First-principles data

When RuCl(CO)(a) → RuCl(a) + CO(a), RuAl(110), Al/Ru termination is calculated with rev-vdW-DF2 (remark: this method puts whole depositions too far uphill), the reaction energy (each species adsorbed separately) is -0.28 eV.
When the reaction Se-Se + H2O → Se-OH + H-Se of one molecule with one Se-Se bond in amorphous As2Se3 (at one 2.36 Å bond picked for a low product, with the attacked Se bonded to 1 Se and 1 As, and the leaving Se to 1 Se and 1 As at an angle of 108° to the bond) is calculated with PBE0-D3(BJ) on r²SCAN+rVV10 geometries (remark: the same calculation in r2SCAN+rVV10 missed its lab check on reaction energies; a learned potential made the glass), the reaction energy (from the free gas and the empty glass, negative if favourable) is 0.94 eV.
When Hf(NH₂)F₄(a) → HfF₄(a) + NH₂(a), HfN(100), Hf/N termination is calculated with r²SCAN+rVV10//rev-vdW-DF2 (remark: this method puts whole depositions too far uphill), the reaction energy (each species adsorbed separately) is 1.05 eV.
We ran HSE06-D3(BJ)//r²SCAN+rVV10 on the etch step (*O)3Si(OH) + HF(g) + NH3(g) → (*O)3SiF + H2O(g) + NH3(g) (HF replacing OH, with NH3 as the proton's relay) on a-SiO₂ slab carrying 1.4 free OH per nm² of surface (at the Si that starts bonded to O at 1.62, O at 1.64, O at 1.64 and O at 1.66 Å, whose 1.62 Å bond breaks, 1.45 nm² cell) (remark: not checked against measurements; one patch of a glass that a learned potential made; one site of one small amorphous model; other bonds change too; the surface is metastable, as it has a lower form) and found that its reaction energy (from the separated reactants to the separated products) is -0.38 eV.
When the reaction ZnEt2 → ZnEt* + Et* (dissociative adsorption) on pristine Re(0001) surface (1.05 nm² cell) is calculated with rev-vdW-DF2//r²SCAN+rVV10 (remark: not checked against measurements), the reaction energy (from the separated reactants to the product) is -2.08 eV and the reaction energy (from the separated reactants to the product, at the best site found) is -2.46 eV.
When the reaction Mg-O + NH3 → Mg-NH2 + H-O of one molecule with one Mg-O bond in CaMgSi₂O₆ (amorphous) (lowest found in a search over such bonds) is calculated with r²SCAN+rVV10 (remark: this method missed its lab check on reaction energies; a learned potential made the glass; the search is unsure in glasses with a metal; the attacked bond doesn't fully break), the reaction energy (from the free gas and the empty glass, negative if favourable) is 0.18 eV.
We ran r²SCAN on r²SCAN+rVV10 geometries on the reaction Si-CH3 + H2S → Si-SH + CH4 of one molecule with one Si-CH3 bond in a-SiC:H with 42 at.% H (modeled as Si₄₀C₄₄H₆₀) (at one 1.87 Å bond picked for a low transition state, with the attacked Si bonded to 1 H and 3 C, and the leaving C to 3 H and 1 Si at angles of 107°, 112° and 114° to the bond) (remark: the same calculation in r2SCAN+rVV10 missed its lab check on reaction energies; the glass is a bond-switching model) and found that its reaction energy (from the free gas and the empty glass, with the by-product removed to the gas, negative if favourable) is -0.77 eV.
When the reaction Mo(CH3NCH2)* → Mo* + CH3NCH2* on Mo/Si-terminated tetragonal MoSi2(110) is calculated with RPBE//rev-vdW-DF2 (remark: this method puts whole depositions too far uphill), the reaction energy (each species adsorbed separately) is 0.16 eV.
We ran rev-vdW-DF2 on r²SCAN+rVV10 geometries on the reaction Y-O + H2 → Y-H + H-O of one molecule with one Y-O bond in Y₂O₃ (amorphous) (lowest found in a search over such bonds) (remark: the same calculation in r2SCAN+rVV10 missed its lab check on reaction energies; a learned potential made the glass; the search is unsure in glasses with a metal; the attacked bond doesn't fully break) and found that its reaction energy (from the free gas and the empty glass, negative if favourable) is 0.02 eV.
When the reaction AlH2Cl* → AlHCl* + H* on Al/Cu-terminated θ-CuAl2(101) is calculated with rev-vdW-DF2 (remark: this method puts whole depositions too far uphill), the reaction energy (each species adsorbed separately) is -0.15 eV.
When the elementary step HCOOH* → HCO* + OH* on the Mo(110) surface precovered by acetylacetonate (2.3 per nm²) (1.75 nm² cell, acac: acetylacetonate) is calculated with r²SCAN+rVV10//rev-vdW-DF2 (remark: not checked against measurements; the layer rearranges into a higher form than its reference, and a lower one may exist; the layer rearranges into a lower form than its reference; the layer has a lower arrangement that the search missed), the reaction energy (each species adsorbed separately) is -1.47 eV.
When the TaN(101̄1) surface reaction Ta(CH₃O)₅(NH₂)* → Ta(CH₃O)₅(NH)* + H* (ε phase, N-terminated slab) is calculated with optB88-vdW//rev-vdW-DF2 (remark: this method puts whole depositions too far uphill), the reaction energy (each species adsorbed separately) is -1.76 eV.
We ran HSE06-D3(BJ)//r²SCAN+rVV10 on the reaction SiH3* → SiH2* + H* (decomposition of an adsorbed fragment; the group's H moves to a surface Ge atom that is three or more bonds from its site, and its Si atom bonds to a surface Ge atom that is two bonds from its site) at the two atoms of one dimer (Ge-SiH3 and Ge-H) on otherwise clean Ge(001)-2×1, strained by −3.0% in its plane (2.41 nm² cell) (remark: not checked against measurements) and found that its reaction energy (to the product, at the best site found) is -0.28 eV.
We ran rev-vdW-DF2 on the reaction SiH3CH3* → CH3* + SiH3* on Si-terminated CoSi2(111) precovered with 5.4 CH3 per nm² (1.12 nm² cell) (remark: not checked against measurements; the surface itself rearranges; the layer rearranges into a lower form than its reference) and found that its reaction energy (each species adsorbed separately) is -0.82 eV.
We ran r²SCAN+rVV10 on the etch step (*N)2(*NH)Zr(NH2) + HF(g) + H2O(g) → (*N)2(*NH)ZrF + H2O(g) + NH3(g) (HF replacing NH2, with H2O as the proton's relay; Zr in place of the reacting Si atom; the site also has a dative bond to *NH) on β-Si3N4(0001) with 6.0 NH2 and 6.0 NH per nm² (1.50 nm² cell) (remark: not checked against measurements) and found that its reaction energy (from the separated reactants to the separated products) is -1.42 eV, its reaction energy (from the separated reactants to the adsorbed products, before desorption) is -2.42 eV and its desorption energy of both gaseous products is 1.00 eV.
We ran RPBE//rev-vdW-DF2 on the reaction Rh(acac)(cod)* → Rh(cyclo[CCH2CH2CHCHCH2CH2CH])(acac)* + H* on Rh(100) (acac: acetylacetonate, cod: 1,5-cyclooctadiene) (remark: this method puts whole depositions too far uphill) and found that its reaction energy (each species adsorbed separately) is -0.36 eV.
We ran rev-vdW-DF2 on the reaction Ru(dmpd)2* → Ru(CH3C(CH2)CC(CH2)CH3)(dmpd)* + H* on Ru(10-11) (dmpd: 2,4-dimethylpentadienyl) (remark: this method puts whole depositions too far uphill; close to its periodic image, so may depend on the cell's size) and found that its reaction energy (each species adsorbed separately) is -3.65 eV.
We ran rev-vdW-DF2 on r²SCAN+rVV10 geometries on the reaction Si-O + CH3OH → Si-OCH3 + H-O of one molecule with one Si-O bond in amorphous SiO₂ network averaging 1/6 OH group per Si atom (model stoichiometry Si₃₆O₇₅H₆) (lowest found in a search over such bonds) (remark: the same calculation in r2SCAN+rVV10 missed its lab check on reaction energies; the glass is a bond-switching model) and found that its reaction energy (from the free gas and the empty glass, negative if favourable) is -0.71 eV.
When the formation of cyclo[C(CH₃)(SiH)CHCHCHCH]* and H* from cyclo[C(CH₃)(SiH₂)CHCHCHCH]* on the Sc/Si-terminated ScSi(010) slab (bulk axes c < a < b) is calculated with rev-vdW-DF2 (remark: not checked against measurements), the reaction energy (each species adsorbed separately) is -0.10 eV.
When the surface reaction NH₃_ads → NH₂_ads + H_ads on single-crystal Ir(100) is calculated with rev-vdW-DF2 (remark: not checked against measurements), the reaction energy (each species adsorbed separately) is -0.35 eV.
We ran PBE0-D3(BJ) on r²SCAN+rVV10 geometries on the reaction Si-Si + HBr → Si-Br + H-Si of one molecule with one Si-Si bond in amorphous SiOₓ with x = 1.75 (modelled as Si40O70) (at one 2.37 Å bond picked for a low transition state, with the attacked Si bonded to 3 O and 1 Si, and the leaving Si to 3 O and 1 Si at angles of 107°, 110° and 112° to the bond) (remark: the same calculation in r2SCAN+rVV10 missed its lab check on reaction energies; the glass is a bond-switching model) and found that its reaction energy (from the free gas and the empty glass, negative if favourable) is -0.87 eV.
We ran rev-vdW-DF2 on the reaction Si2H6* → 2 SiH3* on Si-terminated IrSi(011) (axes b < a < c) precovered with 7.6 Si per nm² (1.57 nm² cell) (remark: not checked against measurements) and found that its reaction energy (each species adsorbed separately) is -1.05 eV.
We ran PBE0-D3(BJ) on r²SCAN+rVV10 geometries on the reaction Sn-O + H2 → Sn-H + H-O of one molecule with one Sn-O bond in SnO₂ (amorphous) (at one 2.05 Å bond picked for a low transition state, with the attacked Sn bonded to 5 O, and the leaving O to 3 Sn at angles of 102° and 131° to the bond) (remark: the same calculation in r2SCAN+rVV10 missed its lab check on reaction energies; a learned potential made the glass; other bonds change too; the search is unsure in glasses with a metal; reducing the cations instead may be far more favourable; the attacked bond doesn't fully break) and found that its reaction energy (from the free gas and the empty glass, negative if favourable) is -0.83 eV.
When the etch step (*Si)SiF3 + Cl(g) → *Si• + SiClF3(g) (Cl• breaking the last Si-Si back bond; once the site has reacted with 2 F2) on Si(111) with one F on each top Si atom (1.15 nm² cell) is calculated with HSE06-D3(BJ)//r²SCAN+rVV10 (remark: not checked against measurements; an adsorbed atom starts beneath the surface; its electronic state is in doubt; without the halogen atom's spin-orbit coupling), the reaction energy (from the separated reactants to the adsorbed products, before desorption) is -3.20 eV.